Relaxed structures from a DFT study of MeOH adsorbed on a free monolayer of MoSe2

They can include metastable forms and reference structures, such as a clean host or a free molecule. Learned potentials proposed many of the starting structures, and made any amorphous part.

A slab (CH4Mo16OSe32), relaxed in r2SCAN+rVV10 with the first atom held:
54
Lattice="13.2216 0 0 -6.6108 11.4502 0 0 0 20" pbc="T T F"
Se 1.653 0.954 5
Se 4.956 0.954 5.002
Se 8.263 0.953 5.001
Se 11.569 0.953 5.001
Se 0.002 3.816 5
Se 3.303 3.815 4.999
Se 6.611 3.814 4.997
Se 9.915 3.815 4.997
Se -1.652 6.681 4.998
Se 1.653 6.677 5.002
Se 4.957 6.681 4.997
Se 8.263 6.679 4.998
Se -3.305 9.542 4.999
Se 0 9.542 5.001
Se 3.305 9.542 5.001
Se 6.609 9.542 4.999
Mo 0.001 1.907 6.657
Mo 3.304 1.909 6.659
Mo 6.61 1.908 6.657
Mo 9.915 1.908 6.657
Mo -1.655 4.771 6.652
Mo 1.655 4.769 6.66
Mo 4.958 4.771 6.651
Mo 8.263 4.77 6.654
Mo -3.306 7.633 6.655
Mo 0 7.633 6.657
Mo 3.305 7.633 6.656
Mo 6.61 7.633 6.655
Mo -4.959 10.495 6.654
Mo -1.653 10.496 6.657
Mo 1.652 10.495 6.658
Mo 4.958 10.495 6.657
Se 1.653 0.951 8.314
Se 4.957 0.955 8.315
Se 8.262 0.954 8.313
Se 11.569 0.954 8.313
Se -0.005 3.817 8.309
Se 3.312 3.818 8.312
Se 6.609 3.818 8.31
Se 9.915 3.818 8.311
Se -1.654 6.678 8.311
Se 1.654 6.68 8.313
Se 4.958 6.676 8.311
Se 8.263 6.678 8.31
Se -3.307 9.541 8.312
Se -0.001 9.541 8.314
Se 3.305 9.541 8.313
Se 6.611 9.541 8.312
H 1.027 4.909 11.04
H 0.845 2.58 11.131
O 1.736 2.938 11.064
H 2.732 4.657 11.456
C 1.725 4.262 11.584
H 1.474 4.279 12.649

A slab (CH4Mo16OSe32), relaxed in r2SCAN+rVV10 with the first atom held:
54
Lattice="13.2216 0 0 -6.6108 11.4502 0 0 0 20" pbc="T T F"
Se 1.653 0.954 5
Se 4.957 0.953 5.003
Se 8.263 0.952 5.003
Se 11.57 0.952 5.003
Se 0.002 3.813 5.002
Se 3.305 3.813 5
Se 6.611 3.813 5
Se 9.916 3.813 5
Se -1.652 6.678 4.999
Se 1.653 6.677 5.002
Se 4.957 6.678 5
Se 8.263 6.677 5
Se -3.303 9.54 4.998
Se 0.001 9.54 5.002
Se 3.305 9.54 5.002
Se 6.609 9.54 4.999
Mo 0.002 1.904 6.661
Mo 3.304 1.906 6.661
Mo 6.61 1.906 6.659
Mo 9.916 1.906 6.658
Mo -1.654 4.77 6.654
Mo 1.655 4.768 6.658
Mo 4.958 4.769 6.655
Mo 8.264 4.768 6.656
Mo -3.305 7.632 6.655
Mo 0 7.631 6.658
Mo 3.306 7.632 6.658
Mo 6.611 7.631 6.656
Mo -4.958 10.494 6.652
Mo -1.653 10.494 6.658
Mo 1.653 10.494 6.659
Mo 4.958 10.493 6.658
Se 1.655 0.945 8.314
Se 4.957 0.952 8.316
Se 8.263 0.952 8.315
Se 11.569 0.95 8.315
Se -0.002 3.818 8.31
Se 3.309 3.816 8.314
Se 6.61 3.816 8.313
Se 9.917 3.816 8.313
Se -1.654 6.677 8.312
Se 1.653 6.677 8.314
Se 4.959 6.676 8.313
Se 8.264 6.677 8.311
Se -3.307 9.54 8.312
Se -0.001 9.54 8.314
Se 3.306 9.539 8.315
Se 6.613 9.54 8.312
H -0.385 2.375 11.041
O 1.674 2.764 11.071
H 1.528 3.713 11.113
H 0.693 1.042 11.491
C 0.523 2.113 11.596
H 0.374 2.343 12.656

A slab (CH4Mo16OSe32), relaxed in r2SCAN+rVV10 with the first atom held:
54
Lattice="13.2216 0 0 -6.6108 11.4502 0 0 0 20" pbc="T T F"
Se 1.653 0.954 5
Se 4.961 0.953 4.996
Se 8.265 0.953 4.996
Se 11.572 0.953 4.997
Se 0.002 3.816 4.999
Se 3.307 3.817 4.996
Se 6.613 3.817 4.996
Se 9.919 3.818 4.995
Se -1.65 6.68 4.998
Se 1.655 6.68 4.998
Se 4.959 6.679 4.996
Se 8.267 6.679 4.996
Se -3.303 9.542 4.998
Se 0.003 9.541 4.999
Se 3.309 9.543 4.999
Se 6.612 9.543 4.997
Mo -0.001 1.908 6.657
Mo 3.31 1.909 6.652
Mo 6.613 1.908 6.652
Mo 9.919 1.908 6.65
Mo -1.651 4.772 6.654
Mo 1.655 4.771 6.654
Mo 4.96 4.771 6.653
Mo 8.266 4.771 6.652
Mo -3.303 7.633 6.654
Mo 0.002 7.633 6.655
Mo 3.308 7.634 6.655
Mo 6.613 7.633 6.651
Mo -4.957 10.493 6.654
Mo -1.651 10.496 6.654
Mo 1.656 10.496 6.655
Mo 4.961 10.498 6.657
Se 1.658 0.954 8.307
Se 4.962 0.955 8.31
Se 8.267 0.955 8.309
Se 11.565 0.956 8.312
Se 0.001 3.819 8.31
Se 3.308 3.817 8.31
Se 6.613 3.817 8.308
Se 9.918 3.815 8.309
Se -1.651 6.679 8.311
Se 1.656 6.679 8.311
Se 4.961 6.679 8.309
Se 8.264 6.679 8.309
Se -3.304 9.541 8.311
Se 0.003 9.542 8.311
Se 3.309 9.543 8.313
Se 6.612 9.537 8.31
H 0.219 2.008 10.91
H -5.763 11.205 10.918
O 6.537 11.393 11.119
C -0.153 1.267 11.628
H 12.016 1.47 11.817
H 0.399 1.377 12.568

A slab (CH4Mo16OSe32), relaxed in r2SCAN+rVV10 with the first atom held:
54
Lattice="13.2216 0 0 -6.6108 11.4502 0 0 0 20" pbc="T T F"
Se 1.653 0.954 5
Se 4.957 0.955 5.001
Se 8.262 0.955 5.001
Se 11.567 0.955 5
Se 0 3.818 5
Se 3.305 3.817 5.001
Se 6.609 3.817 5.001
Se 9.915 3.817 5.001
Se -1.653 6.68 5
Se 1.652 6.68 5.001
Se 4.957 6.68 5.001
Se 8.262 6.68 5
Se -3.307 9.544 4.999
Se -0.001 9.542 5
Se 3.304 9.542 5
Se 6.611 9.543 5.002
Mo 0 1.909 6.655
Mo 3.304 1.909 6.658
Mo 6.609 1.909 6.658
Mo 9.915 1.909 6.657
Mo -1.654 4.772 6.657
Mo 1.652 4.772 6.657
Mo 4.957 4.771 6.658
Mo 8.262 4.771 6.657
Mo -3.306 7.636 6.654
Mo -0.001 7.634 6.657
Mo 3.305 7.634 6.658
Mo 6.609 7.633 6.657
Mo -4.957 10.498 6.659
Mo -1.654 10.496 6.656
Mo 1.651 10.497 6.657
Mo 4.956 10.497 6.656
Se 1.651 0.955 8.314
Se 4.956 0.953 8.314
Se 8.262 0.955 8.314
Se 11.57 0.955 8.312
Se -0.001 3.817 8.313
Se 3.304 3.817 8.314
Se 6.61 3.817 8.314
Se 9.915 3.818 8.313
Se -1.655 6.681 8.313
Se 1.651 6.68 8.314
Se 4.957 6.68 8.315
Se 8.264 6.68 8.312
Se -3.305 9.543 8.313
Se -0.003 9.543 8.313
Se 3.304 9.543 8.313
Se 6.609 9.544 8.311
H 7.861 8.471 11.009
O -4.869 10.505 11.13
H -5.794 10.765 11.085
H -3.755 8.891 11.632
C -4.806 9.179 11.637
H -5.182 9.115 12.663
